Computed values

Crystal	Space group	Case	Method	Remark	Result
β-phase Si3N4(0001) covered by 6.0 OH and 6.0 NH per nm²	-	reaction O-H* + HfCp(OMe)3 → O-Hf(C5H5)(OMe)2* + MeOH (HfCp(OMe)3 = (cyclopentadienyl)trimethoxohafnium), 1.50 nm² cell	optB88-vdW//r2SCAN+rVV10	not checked against measurements; the slab has a lower form	reaction energy before product desorption, relative to the separated reactants -1.73 eV; ΔE_rxn (separated reactants → separated products) -1.04 eV; reaction energy for desorption of the gaseous product 0.69 eV
(010) surface of NiSi (indexed in Pnma with b as the shortest axis), initially clean, following adsorption of 10.6 bromine atoms per nm²	-	1.13 nm² cell	r2SCAN+rVV10	a rebuilt layer, which a real surface needn't reach; the starting surface has a lower form	mean net atomic charge (Bader) before modification, surface Si that gains 1 added Br neighbors 0.29 e; mean atoms-in-molecules (AIM) Bader charge after the modification for surface Si having 1 added Br in its coordination shell 0.91 e; mean bond length before surface modification of the Si–Ni and Si–Si backbonds that stay unbroken (surface Si that binds 1 of the added Br atoms) 2.372 Å; post-modification mean length of intact back-bonds to Ni and Si at surface Si sites with 1 added Br 2.298 Å
Y-doped wurtzite Al0.67Sc0.33N with Y on 8.33% of cation sites	-	(0001) film at 0% biaxial strain, one quasi-random Al28Sc16Y4N48 cell	r2SCAN+rVV10	this method missed its lab check	εxx^∞ (x ⊥ c) 5.21; ε∞,∥ 5.40
CH3N(CH2)CH3* dissociation to CH3N(CH)CH3* + H* at the (111) surface of iridium	-	-	harmonic transition-state theory on rev-vdW-DF2	this method missed its lab check on barriers	log₁₀ of the forward rate constant kf (s⁻¹) at 200 °C 9.8; log₁₀ of the forward rate constant kf (s⁻¹) at 300 °C 10.4; log₁₀ of the forward rate constant kf (s⁻¹) at 400 °C 10.8; log10 of the site-normalized backward rate constant in s⁻¹ at unit coverages, 300 °C 6.8
Lu-doped wurtzite Al0.67Sc0.33N with Lu on 4.17% of cation sites	-	stress-free, one quasi-random Al30Sc16Lu2N48 cell, uniform polarization reversal through the layered hexagonal structure	r2SCAN+rVV10	-	saddle-point volume per cation site 22.42 Å^3; c/a at the transition state 1.282; theoretical bandgap energy (at the transition state) 1.8 eV
ZnInGaO4	R3m	W on Zn's site, ordered model, charge +4, no free-carrier scattering, averaged over directions	PBEsol (partly with r2SCAN force constants) + T-matrix and Boltzmann transport	the same calculation in r2SCAN missed its lab check on dopants that give free carriers; the defect's scattering is probably a little low; the real, disordered material conducts heat much less well	critical defect density nc for a 10% loss of lattice thermal conductivity (LTC) at 300 K 1e+19 cm^-3; critical defect density nc for a 50% loss of lattice thermal conductivity (LTC) at 300 K 2.1e+20 cm^-3
monoclinic tantalum telluride (Ta2Te3)	C2/m, No. 12	r2SCAN structure, axes b < c < a	LAK + Boltzmann transport with a constant relaxation time	the same calculation in r2SCAN missed its lab check on Hall coefficients for a constant mean free path; without dispersion, so weakly bound layers or chains may lie too far apart; so anisotropic that a polycrystal's value can lie far from the mean	low-field ordinary Hall constant at 295 K, averaged over field directions (positive if hole-like) -8.85 ×10⁻¹⁰ m³/C
elementary step Al(CH3)2Cl2* + * → Al(CH3)2Cl* + Cl* on Al3Ti(110) with Al termination	-	-	rev-vdW-DF2	this method puts whole depositions too far uphill; an adsorbate has partly split	energy change of the surface reaction, each species adsorbed on its own 0.13 eV
attack of aqueous HF on Si(GeH3)(SiH3)2–H (molecular model of SiGe) with Si–H bond rupture	-	3 further explicit waters, etchant at 1 mol/L, associative path	r2SCAN-D4/SMD//B3LYP-D4	this method missed its lab check	largest free energy barrier at 25 °C measured from the reactants or any preceding minimum 78.4 kJ mol⁻¹; log10 of the per-bond transition state theory rate in s⁻¹ at 25 °C in 1 M etchant -0.9
4H-SiC(0001), with one H on each top Si atom, after replacing 3.1 H per nm² by F	-	0.98 nm² cell	r2SCAN+rVV10	from a provisional projection; on the hexagonally stacked one of this polytype's two terraces	mean ICOHP for F-Si pairs where the added F binds to 1 Si -8.68 eV; mean ICOBI per F–Si bond, added F with 1 Si neighbors 0.66
fluorinated alpha-Al2O3(0001) with 15.3 × 10¹⁴ bridging F atoms/cm²	-	surface Al atom (bonded to 3 F and 3 O; 0.8 Å below the surface's top heavy atom; one of 14 alike)	r2SCAN on r2SCAN+rVV10 geometries	-	atoms-in-molecules (AIM) charge on Al in the ground state 2.53 e; final-state partial charge on Al from Bader analysis, including the charge of the core hole 3.06 e; initial-state Al 2p3/2 CLS range over like atoms (max − min) 0.26 eV
amorphous In-Ga-Zn oxide (In:Ga:Zn = 1:3:6)	-	O atom (bonded to 2 Ga and 2 Zn; 2.79 Å from the defect) at interstitial H (charge -1; as H on metal; nearest metals Zn at 1.6 Å, Ga at 2.4 Å, Zn at 2.8 Å, Zn at 2.9 Å and Zn at 3.0 Å)	r2SCAN	not checked against measurements; a learned potential made the glass; usually not the lowest form at this charge; without the cell's charged background, about 0.2 eV higher per unit of positive charge; with the core hole its sign may differ	O 1s XPS binding energy shift (initial-state approximation) referenced to the mean of all O sites in the defect-free film 0.50 eV; defect-induced initial-state shift in the O 1s binding energy of the same atom 0.02 eV
anatase TiO2 supercell of 8 formula units with 1 In and 1 P substituting for Ti	-	lowest arrangement found, stress-free, space group Cm	r2SCAN+rVV10	not checked against measurements	average Ti–ligand bond length 1.933 Å; min. Ti bond length 1.796 Å; ECN of Ti 5.7; maximum displacement of titanium atoms from their ideal sites 0.17 Å; average In–ligand bond length 2.139 Å; min. In bond length 2.020 Å
gaseous TaCl4(OCH2CF3)	-	name: tetrachloro(2,2,2-trifluoroethoxo)tantalum	binary-encounter-Bethe (BEB) theory on Hartree-Fock orbitals with an ωB97M-V threshold	not checked against measurements; Hartree-Fock's electronic state may differ from DFT's	total electron ionization cross section at 12 eV 0.108 Å²; total electron ionization cross section at 15 eV 1.30 Å²; total electron ionization cross section at 20 eV 5.57 Å²; total electron ionization cross section at 30 eV 12.7 Å²; total electron ionization cross section at 50 eV 19.5 Å²; total electron ionization cross section at 70 eV 21.6 Å²
free-standing (100) slab of antipolar orthorhombic (Pbca) Hf0.5Zr0.5O2 with 6 cation layers	-	indexed on a 10.0 × 5.2 × 5.1 Å cell, Hf and Zr in alternate planes, at +1.5% biaxial strain, bare	HSE06 on r2SCAN+rVV10 geometries	not checked against measurements	surface energy σ (mean of both faces, relative to the equally strained crystal) 1.7 J m⁻²; E − E_bulk(monoclinic P21/c, unstrained) 574.4 meV per cation; E_rel of the parent bulk at equal strain (ref. unstrained bulk m-phase, P21/c) 78.1 meV per cation; absolute value of the vacuum-level discontinuity across the film 0.00 eV
amorphous HfO2 with 6.7 OH/nm²	-	reaction MoO2Cl2 → MoO2Cl* + Cl* at a full inhibitor layer of butylphosphonic acid (bound by BuPO3H2 + OH* → PC4H10O3* + H2O; 3.3 per nm²), 1.19 nm² cell, gas at 10 Pa	transition-state theory on optB88-vdW//r2SCAN+rVV10	not checked against measurements; an unconfirmed saddle; one patch of a glass that a learned potential made; with estimated vibrations	log10 of the forward rate constant from the adsorbed state (s⁻¹) at 400 °C 7.3